Calculated properties

| Crystal | Symmetry | System | Theory | Remark | Average band velocity magnitude at EF [10⁵ m/s] |
|---|---|---|---|---|---|
| cubic Mg2CdPb | F-43m | in the Li2CdPb lattice | revPBE | doubtful | 8.994 |